Q: What does HSE06 on r2SCAN geometries give for an O atom (bonded to 1 Ga and 2 Zn; 3.60 Å from the defect) at an O vacancy (charge +2; the missing O was bonded to 1 In, 1 Ga and 2 Zn; nearest metals Ga at 2.2 Å, In at 2.4 Å, Zn at 2.7 Å, Zn at 2.9 Å and Ga at 3.3 Å) in amorphous InGaZnO4 (cooled at 270 K/ps) (remark: such values missed their lab check; a learned potential made the glass)?
A: The ¹⁷O quadrupole coupling C_Q (eQV_zz/h) is 5.32 MHz.